Computed values

According to r²SCAN+rVV10, a loss peak (mostly the Si-H stretch of SiH bonded to three Si) in the infrared difference spectrum (after less before, reacting groups only, field normal to the surface, 20 cm-1 line width) of the step Br* + H* → HBr(g) (at two bonded surface atoms (Ge-Br and Ge-H)) on otherwise H-terminated Si(110) (1.3 nm² per periodic cell) (remark: not checked against measurements; the product may have lower forms) has a decrease in IR intensity per cell (single-line equivalent, matched by peak height) of 11 km/mol. At the HSE06-D3(BJ)//r²SCAN+rVV10 level, the reaction GeH4(g) → GeH3* + H* (dissociative adsorption) at two neighbouring atoms of a step's edge (bare C and bare C) on otherwise H-covered 4H-SiC(0001) with bilayer steps (2.62 nm² cell) (remark: not checked against measurements) shows an adsorption energy before reaction (negative if bound) of -0.33 eV and a reaction energy from separated reactants to product of -4.02 eV. According to r2SCAN meta-GGA, P_Ga at the Ga core of the 30° Shockley partial dislocation in AsGa [F$\bar{4}$3m, cubic] (Burgers vector 1/6⟨112⟩, line along ⟨110⟩, glide plane (111), core structure: glide set, with its core atoms paired along the line, one defect per 16.0 Å of line) (remark: not checked against measurements) has a (+2/+1) transition level above the bulk valence band maximum for the defect in bulk material of 0.45 eV and a (+1/0) transition level above the bulk valence band maximum for the defect in bulk material of 0.73 eV. According to HSE06 hybrid DFT, the tungsten-zirconium pair (W$_\text{Hf}$–Zr$_\text{Hf}$) in monoclinic HfO$_{2}$ (charge +1, spin 1/2, about C1 symmetry, nucleus: O with 1 W at 1.91 Å and 2 Hf at 2.15 to 2.19 Å, 1.91 Å from the atom with the most spin) has an isotropic ¹⁷O HFCC of 3.65 MHz, a ¹⁷O anisotropic hfi parameter (A∥ − a)/2 of -6.00 MHz, a ¹⁷O quadrupolar coupling constant C$_{Q}$ of 2.68 MHz, a nuclear quadrupole coupling asymmetry η of 0.83, an atomic spin population (Voronoi partitioning) of 0.029 electrons and an integrated s spin density inside the atomic PAW sphere of -0.001 electrons. At the LAK on r²SCAN geometries level, an H atom (neighbours Zn at 1.75 Å (which has 3 O), In at 1.88 Å (4 O); nearest O at 2.65 and 2.68 Å) at an O vacancy holding one H (charge 0; as H on metal; the missing O was bonded to 2 In and 1 Zn; nearest metals In at 2.0 Å, Zn at 2.1 Å, In at 2.6 Å, Ga at 3.2 Å and Ga at 3.3 Å) in amorphous InGaZnO4 (cooled at 270 K/ps) (remark: not checked against measurements; a learned potential made the glass; it may ionize in a larger cell; this form is never the stable one in HSE06) shows a ¹H a$_{iso}$ of 13.3 MHz, a smallest-magnitude eigenvalue of the ¹H hyperfine matrix of 11.9 MHz, a ¹H A-tensor principal value (middle by absolute value) of 12.1 MHz and a principal value of A(¹H) with the largest magnitude of 16.0 MHz. According to r2SCAN meta-GGA, a pair of substitutional nickel (replacing ruthenium) and interstitial oxygen atoms in Ru [P6$_{3}$/mmc, hexagonal] (3.11 Å pair in a 96-site cell, 2 host atoms common to both first shells, O–Ru coordination number 4) has a relaxation volume difference ΔΩ$_{rel}$ (pair minus sum of isolated defects) of 0.1 Å^3, a largest displacement among the host lattice atoms of 0.38 Å, a net Bader charge of nickel of 0.01 e, a minimum Ni-Ru distance of 2.61 Å, an offset Δr(Ni) from the lattice site of 0.02 Å and a net Bader charge of oxygen of -0.96 e. According to r²SCAN+rVV10, an MFM capacitor at 0 V (ferroelectric: tetragonal P4mm PbTiO$_{3}$ (001), both electrodes: Au (001)) (TiO$_{2}$-terminated, 17 cation planes, fcc-Au electrodes strained to the film, abrupt single domain) (remark: this method missed its lab check; the electrode is strained by up to 5.7%; sensitive to the k-mesh; a band edge is near the Fermi level in r2SCAN+rVV10, so carriers may spill into the film; includes any change in the interface's bonding) has an electron barrier change ΔΦ$_{n}$ upon polarization switching (away from the electrode minus toward it) of 0.90 eV and an effective screening length λ$_{eff}$ of 0.054 Å. At the r2SCAN meta-GGA level, an O atom (bonded to 2 In and 2 Zn; 3.95 Å from the defect) at an O vacancy (charge 0; the missing O was bonded to 1 In, 2 Ga and 1 Zn; nearest metals In at 1.6 Å, Ga at 1.7 Å, Ga at 2.3 Å, Zn at 2.8 Å and Ga at 3.4 Å) in amorphous InGaZnO_x (In/Ga/Zn molar ratio 2/3/1) (remark: not checked against measurements; a learned potential made the glass; with the core hole its sign may differ) shows an initial-state O 1s binding energy relative to the average for oxygen in the defect-free film of -0.05 eV and a ΔE$_{B}$(O 1s, initial state) with respect to the same site in the defect-free cell of 0.01 eV. At the r²SCAN on HSE06 geometries level, the calcium-copper pair (Ca$_\text{Al}$–Cu$_\text{i}$) in alpha-Al$_{2}$O$_{3}$ [R$\bar{3}$c, rhombohedral] (charge +2, spin 1, about C1 symmetry, nucleus: Cu with 6 O at 1.87 to 1.92 Å and 1 Al at 2.27 Å, part of the defect and with the most spin) shows an atomic spin population (Voronoi partitioning) of 0.947 electrons. At the ωB97X-D3(BJ) level, the homogeneous gas-phase protolytic reaction between SiBr$_{4}$ and (CH$_{3}$)$_{3}$CNH$_{2}$ producing SiBr$_{3}$NHC(CH$_{3}$)$_{3}$ and HBr shows an entropy of activation at 298 K and 1 bar (singlet pathway, from separated reactants) of -180.3 J/(mol K) and a zero-point energy correction to the activation enthalpy from separated reactants (singlet pathway) of 6.0 kJ mol⁻¹. At the HSE06 on r²SCAN geometries level, an O atom (bonded to 2 Ga and 1 Zn at 1.87 to 1.90 Å) in amorphous Ga-Zn oxide (Ga:Zn = 1:2) (defect-free, quenched sample 5) (remark: such values missed their lab check; a learned potential made the glass) shows a ¹⁷O QCC (C_Q) of 4.71 MHz. At the harmonic transition-state theory on RPBE//rev-vdW-DF2 level, the reaction CH2C(C)CH2* → CH2CC* + CH2* on Al-terminated Ni2Al3(10-11) shows a log₁₀ of the forward rate constant k$_{f}$ (s⁻¹) at 200 °C of -0.4, a log₁₀ of the forward rate constant k$_{f}$ (s⁻¹) at 300 °C of 2.1, a log₁₀ of the forward rate constant k$_{f}$ (s⁻¹) at 400 °C of 3.9 and a common logarithm of the rate constant of the back reaction in s⁻¹ per site, at 300 °C and unit coverages of 3.2.